pristine molybdenum (110) substrate, Ru atom (bonded to 6 C, and to 4 Mo of the surface) of intact adsorbed Ru(EtCp)2, surface coverage 0.89 nm⁻² by PBEsol ΔSCF on r2SCAN+rVV10 geometries (remark: its lab check passed, but had no case like this; partly dissociated, with a bond stretched by over 18%; its calibration, in a metal, may not carry over; less sure for a transition metal in a compound) → core-level Ru 3d5/2 binding energy (from the Fermi level, calibrated to one measured line) 279.62 eV
formation of the CO⁺/Ru(CO)3(NH3)⁻ ion pair in electron collisions with free Ru(CO)4(NH3) molecules by r2SCAN-D4//ωB97X-D3(BJ) (remark: not checked against measurements) → thermochemical threshold energy at 0 K 14.37 eV
otherwise clean Si(001)-2×1, reaction GeH3* → GeH2* + H* (decomposition of an adsorbed fragment; the group's H moves to a surface Si atom that is three or more bonds from its site, and its Ge atom bonds to a surface Si atom that is two bonds from its site) at the two atoms of one dimer (Ge-GeH3 and Ge-H), 2.36 nm² cell by r2SCAN+rVV10 (remark: this method missed its lab check on barriers; a bare dimer is flat rather than buckled in some state; a lower path may exist; a spin crossing wasn't calculated; a structure isn't fully relaxed) → activation barrier 0.57 eV, reverse barrier 1.45 eV
monoclinic HfO2 (P21/c), Y on Hf's site next to a vacancy of O, charge 0, spin 1/2, on the O site with 3 Hf at a mean 2.08 Å, about C1 symmetry, nucleus: Hf with 6 O at 2.03 to 2.22 Å, with the most spin by HSE06 hybrid DFT → net spin on the atom (in its Voronoi cell) 0.292 electrons, net s spin on the atom (in its PAW sphere) 0.005 electrons, net p spin on the atom (in its PAW sphere) 0.009 electrons, net d spin on the atom (in its PAW sphere) 0.112 electrons
CoSi2(111) (bare, Si-Co-Si termination), surface Co atom (bonded to 7 Si, and to 2 C of the adsorbate; 0.4 Å below the adsorbate-free surface's top heavy atom) beside intact adsorbed CpH, surface coverage 0.91 nm⁻² by RPBE ΔSCF on r2SCAN+rVV10 geometries (remark: its lab check passed, but had no case like this; its calibration, in a metal, may not carry over) → core-level Co 2p3/2 binding energy (from the Fermi level, calibrated to one measured line) 778.51 eV
SiO2 on the Si3N4 substrate, N atom (bonded to 3 Si at 1.70 to 1.80 Å; 5.7 Å into the amorphous Si3N4 from the interface) in a stack by HSE06 ΔSCF (remark: atoms' shifts narrowly missed their lab check; one small model of the interface) → core-level N 1s binding-energy shift (relative to the mean line inside the amorphous Si3N4) -0.32 eV
ligand exchange [PtCl(OH)3(H2O)2] + Cl⁻ + H⁺ ⇌ [PtCl2(OH)2(H2O)2] + H2O in water by DLPNO-CCSD(T)/CBS//B3LYP-D4 plus ωB97M-V/SMD solvation with no outer waters and a literature proton hydration energy (remark: not checked against measurements, and ωB97M-V/SMD's mean absolute error on binding constants is 8.1 log units) → log10 of the equilibrium constant at 25 °C 14.7
alpha-aluminium oxide (R-3c, No. 167), N at an interstitial site (N_{i}), global-minimum configuration found for each charge state by r2SCAN meta-GGA (remark: not checked against measurements) → transition level above valence band (0/-1) 3.08 eV, pressure coefficient of the transition level's height above the valence band (0/-1) -6 meV/GPa, pressure coefficient of the transition level's depth below the conduction band (0/-1) 56 meV/GPa